Relaxed structures from a DFT study of N2 adsorbed on Rh(111) precovered with 3.0 CH2CHCH2 per nm²

They can include metastable forms and reference structures, such as a clean host or a free molecule. Learned potentials proposed many of the starting structures, and made any amorphous part.

A slab (C9H15N2Rh64), relaxed in rev-vdW-DF2 with the first 32 atoms held:
90
Lattice="10.7803 0 0 -5.3901 9.336 0 0 0 22.5" pbc="T T F"
Rh 0 1.556 6
Rh 2.695 1.556 6
Rh 5.39 1.556 6
Rh 8.085 1.556 6
Rh -1.347 3.89 6
Rh 1.347 3.89 6
Rh 4.043 3.89 6
Rh 6.738 3.89 6
Rh -2.695 6.224 6
Rh 0 6.224 6
Rh 2.695 6.224 6
Rh 5.39 6.224 6
Rh -4.043 8.558 6
Rh -1.348 8.558 6
Rh 1.348 8.558 6
Rh 4.043 8.558 6
Rh 1.347 0.778 8.2
Rh 4.043 0.778 8.2
Rh 6.738 0.778 8.2
Rh 9.433 0.778 8.2
Rh 0 3.112 8.2
Rh 2.695 3.112 8.2
Rh 5.39 3.112 8.2
Rh 8.085 3.112 8.2
Rh -1.347 5.446 8.2
Rh 1.347 5.446 8.2
Rh 4.043 5.446 8.2
Rh 6.738 5.446 8.2
Rh -2.695 7.78 8.2
Rh 0 7.78 8.2
Rh 2.695 7.78 8.2
Rh 5.39 7.78 8.2
Rh -4.045 7.005 10.344
Rh 2.694 0.011 10.383
Rh 8.087 0.007 10.371
Rh 10.765 0.005 10.376
Rh -1.342 2.349 10.36
Rh 1.35 2.339 10.399
Rh 4.022 2.337 10.36
Rh 6.725 2.34 10.369
Rh -0.006 4.663 10.402
Rh 2.684 4.675 10.401
Rh 5.387 4.66 10.379
Rh 8.082 4.663 10.382
Rh -1.343 7.012 10.378
Rh 1.35 6.99 10.361
Rh 4.032 7.006 10.382
Rh -0.003 9.327 10.369
Rh -0.022 1.554 12.508
Rh 5.389 1.562 12.492
Rh 8.072 1.556 12.494
Rh 4.042 3.888 12.51
Rh -2.715 6.249 12.498
Rh -0.015 6.241 12.509
Rh 5.401 6.226 12.504
Rh -4.066 8.553 12.499
Rh 1.334 8.572 12.498
Rh 2.698 1.533 12.634
Rh -1.387 3.899 12.634
Rh 2.705 6.252 12.624
Rh 1.339 3.897 12.689
Rh 6.706 3.898 12.721
Rh -1.346 8.543 12.716
Rh 4.046 8.576 12.717
N 1.33 3.899 14.591
C 4.032 0.191 14.719
C 2.931 1.147 14.703
C 7.544 3.405 14.72
C -1.854 3.873 14.702
C 2.885 6.674 14.694
C 3.184 8.102 14.714
C 6.401 4.247 14.81
C -1.504 8.116 14.809
C 4.49 8.658 14.81
H 5.033 0.608 14.901
H 7.397 2.332 14.905
H 2.334 8.775 14.896
H 1.971 0.752 15.068
H -1.144 3.167 15.148
H -1.71 4.899 15.07
H 6.546 5.303 15.065
H 3.693 6.029 15.07
H 1.914 6.421 15.134
H -2.489 7.706 15.059
H 5.324 7.996 15.067
H 9.993 0.353 15.158
H 3.18 2.115 15.154
H 5.455 3.821 15.158
H -0.659 7.516 15.158
N 1.327 3.901 15.715

A slab (C9H15N2Rh64), relaxed in rev-vdW-DF2 with the first 32 atoms held:
90
Lattice="10.7803 0 0 -5.3901 9.336 0 0 0 22.5" pbc="T T F"
Rh 0 1.556 6
Rh 2.695 1.556 6
Rh 5.39 1.556 6
Rh 8.085 1.556 6
Rh -1.347 3.89 6
Rh 1.347 3.89 6
Rh 4.043 3.89 6
Rh 6.738 3.89 6
Rh -2.695 6.224 6
Rh 0 6.224 6
Rh 2.695 6.224 6
Rh 5.39 6.224 6
Rh -4.043 8.558 6
Rh -1.348 8.558 6
Rh 1.348 8.558 6
Rh 4.043 8.558 6
Rh 1.347 0.778 8.2
Rh 4.043 0.778 8.2
Rh 6.738 0.778 8.2
Rh 9.433 0.778 8.2
Rh 0 3.112 8.2
Rh 2.695 3.112 8.2
Rh 5.39 3.112 8.2
Rh 8.085 3.112 8.2
Rh -1.347 5.446 8.2
Rh 1.347 5.446 8.2
Rh 4.043 5.446 8.2
Rh 6.738 5.446 8.2
Rh -2.695 7.78 8.2
Rh 0 7.78 8.2
Rh 2.695 7.78 8.2
Rh 5.39 7.78 8.2
Rh 5.381 9.335 10.343
Rh 2.703 0.008 10.377
Rh 8.074 0.008 10.406
Rh 1.349 2.338 10.369
Rh 4.039 2.334 10.383
Rh 6.737 2.34 10.379
Rh 9.421 2.343 10.372
Rh 0.001 4.686 10.384
Rh 2.699 4.667 10.357
Rh 5.379 4.67 10.394
Rh 8.075 4.682 10.361
Rh -1.355 6.997 10.395
Rh 1.343 7.005 10.384
Rh 4.045 6.997 10.376
Rh 6.735 6.995 10.381
Rh 0.001 9.328 10.36
Rh 5.39 1.547 12.506
Rh -0.011 1.55 12.501
Rh -1.357 3.905 12.505
Rh 1.316 3.885 12.501
Rh 6.726 3.886 12.502
Rh 2.707 6.216 12.498
Rh -4.063 8.589 12.493
Rh -1.372 8.564 12.5
Rh 4.047 8.563 12.51
Rh 4.024 3.868 12.622
Rh -2.722 6.23 12.629
Rh 1.337 8.544 12.614
Rh 2.678 1.541 12.715
Rh 8.088 1.568 12.709
Rh 0.015 6.213 12.726
Rh 5.37 6.241 12.723
N 8.144 1.696 14.609
C 2.663 2.513 14.709
C 3.786 3.447 14.684
C 6.22 5.848 14.735
C -3.169 6.285 14.694
C 0.111 7.195 14.736
C 1.145 8.222 14.694
C 2.804 1.101 14.807
C 0.373 5.798 14.798
C 5.111 6.737 14.793
H 1.666 2.935 14.899
H 4.732 3.007 15.035
H 6.048 4.793 14.975
H 1.404 5.478 14.993
H -3.022 7.322 15.031
H -0.902 7.533 14.973
H 5.301 7.799 14.994
H 2.136 7.903 15.05
H 3.786 0.692 15.072
H 0.84 9.181 15.13
H 1.951 0.51 15.152
H 3.575 4.411 15.167
H -0.388 5.122 15.197
H -2.47 5.585 15.169
H 4.154 6.377 15.179
N 8.184 1.773 15.729

A slab (C9H15N2Rh64), relaxed in rev-vdW-DF2 with the first 32 atoms held:
90
Lattice="10.7803 0 0 -5.3901 9.336 0 0 0 22.5" pbc="T T F"
Rh 0 1.556 6
Rh 2.695 1.556 6
Rh 5.39 1.556 6
Rh 8.085 1.556 6
Rh -1.347 3.89 6
Rh 1.347 3.89 6
Rh 4.043 3.89 6
Rh 6.738 3.89 6
Rh -2.695 6.224 6
Rh 0 6.224 6
Rh 2.695 6.224 6
Rh 5.39 6.224 6
Rh -4.043 8.558 6
Rh -1.348 8.558 6
Rh 1.348 8.558 6
Rh 4.043 8.558 6
Rh 1.347 0.778 8.2
Rh 4.043 0.778 8.2
Rh 6.738 0.778 8.2
Rh 9.433 0.778 8.2
Rh 0 3.112 8.2
Rh 2.695 3.112 8.2
Rh 5.39 3.112 8.2
Rh 8.085 3.112 8.2
Rh -1.347 5.446 8.2
Rh 1.347 5.446 8.2
Rh 4.043 5.446 8.2
Rh 6.738 5.446 8.2
Rh -2.695 7.78 8.2
Rh 0 7.78 8.2
Rh 2.695 7.78 8.2
Rh 5.39 7.78 8.2
Rh 2.693 0 10.376
Rh 5.375 0 10.376
Rh 8.089 0.007 10.385
Rh 1.339 2.34 10.377
Rh 6.744 2.327 10.379
Rh 9.418 2.332 10.36
Rh 4.043 2.355 10.376
Rh -2.702 4.686 10.358
Rh -0.004 4.669 10.356
Rh 2.688 4.661 10.4
Rh 5.374 4.675 10.385
Rh -1.361 7.013 10.376
Rh 1.36 7.001 10.353
Rh 4.049 7.004 10.389
Rh 6.728 6.995 10.389
Rh 5.39 9.323 10.367
Rh 0 1.559 12.493
Rh 2.68 1.559 12.504
Rh 5.38 1.558 12.505
Rh -1.381 3.897 12.483
Rh 6.762 3.895 12.496
Rh 0.013 6.24 12.494
Rh 2.666 6.253 12.508
Rh -4.068 8.575 12.515
Rh 1.332 8.553 12.5
Rh -2.659 6.223 12.631
Rh 5.404 6.21 12.63
Rh 4.03 8.561 12.634
Rh 8.072 1.568 12.723
Rh 1.306 3.893 12.7
Rh 4.049 3.88 12.701
Rh -1.35 8.586 12.703
N 1.006 3.902 14.581
C 9.006 1.046 14.711
C 4.111 4.835 14.715
C 5.287 5.693 14.68
C -2.159 6.548 14.668
C -2.119 8.004 14.714
C 3.858 8.945 14.702
C 7.726 1.655 14.828
C 4.191 3.417 14.792
C -0.923 8.769 14.796
H -0.896 1.686 14.874
H 3.15 5.319 14.928
H -1.198 6.069 14.914
H -3.068 8.519 14.92
H 5.162 2.97 15.03
H 6.204 5.155 14.953
H 0.01 8.252 15.05
H 4.406 0.468 15.141
H 6.875 1.027 15.114
H 3.33 2.847 15.149
H 3.029 8.331 15.085
H 4.828 8.662 15.131
H 7.672 2.691 15.178
H -2.986 6.093 15.225
H 5.188 6.648 15.209
N 0.804 3.911 15.688

A slab (C9H15Rh64), relaxed in rev-vdW-DF2 with the first 32 atoms held:
88
Lattice="10.7803 0 0 -5.3901 9.336 0 0 0 22.5" pbc="T T F"
Rh 0 1.556 6
Rh 2.695 1.556 6
Rh 5.39 1.556 6
Rh 8.085 1.556 6
Rh -1.347 3.89 6
Rh 1.347 3.89 6
Rh 4.043 3.89 6
Rh 6.738 3.89 6
Rh -2.695 6.224 6
Rh 0 6.224 6
Rh 2.695 6.224 6
Rh 5.39 6.224 6
Rh -4.043 8.558 6
Rh -1.348 8.558 6
Rh 1.348 8.558 6
Rh 4.043 8.558 6
Rh 1.347 0.778 8.2
Rh 4.043 0.778 8.2
Rh 6.738 0.778 8.2
Rh 9.433 0.778 8.2
Rh 0 3.112 8.2
Rh 2.695 3.112 8.2
Rh 5.39 3.112 8.2
Rh 8.085 3.112 8.2
Rh -1.347 5.446 8.2
Rh 1.347 5.446 8.2
Rh 4.043 5.446 8.2
Rh 6.738 5.446 8.2
Rh -2.695 7.78 8.2
Rh 0 7.78 8.2
Rh 2.695 7.78 8.2
Rh 5.39 7.78 8.2
Rh 6.735 7.005 10.349
Rh 2.693 0.008 10.386
Rh 8.087 0.009 10.375
Rh -1.349 2.347 10.361
Rh 1.35 2.328 10.376
Rh 4.029 2.334 10.361
Rh 6.725 2.339 10.374
Rh -0.016 4.669 10.377
Rh 2.695 4.681 10.377
Rh 5.397 4.659 10.384
Rh 8.081 4.665 10.385
Rh -1.349 7.022 10.384
Rh 1.35 6.997 10.362
Rh 4.034 7.006 10.384
Rh -0.001 9.327 10.374
Rh 5.369 9.332 10.383
Rh -0.016 1.568 12.513
Rh 5.387 1.568 12.5
Rh 8.076 1.556 12.502
Rh 1.339 3.899 12.519
Rh 4.022 3.887 12.511
Rh -0.004 6.225 12.511
Rh 5.403 6.223 12.509
Rh -2.713 6.253 12.504
Rh -4.071 8.551 12.505
Rh 1.329 8.569 12.507
Rh 2.664 1.564 12.634
Rh -1.343 3.91 12.634
Rh 2.696 6.212 12.629
Rh 6.72 3.896 12.729
Rh -1.352 8.556 12.724
Rh 4.036 8.566 12.72
C 3.968 0.347 14.717
C 2.809 1.229 14.709
C 7.697 3.387 14.717
C -1.736 3.941 14.706
C 2.891 6.546 14.702
C 3.092 7.989 14.711
C 6.501 4.151 14.835
C -1.475 8.265 14.834
C 4.355 8.636 14.831
H 4.947 0.828 14.866
H 7.616 2.3 14.872
H 2.194 8.607 14.859
H 1.874 0.768 15.057
H 2.978 2.222 15.146
H -0.964 3.294 15.145
H -1.663 4.981 15.055
H 6.585 5.208 15.114
H 3.749 5.959 15.059
H 1.94 6.207 15.135
H -2.429 7.802 15.111
H 5.224 8.031 15.115
H 9.775 0.336 15.181
H 5.592 3.656 15.19
H -0.588 7.734 15.193
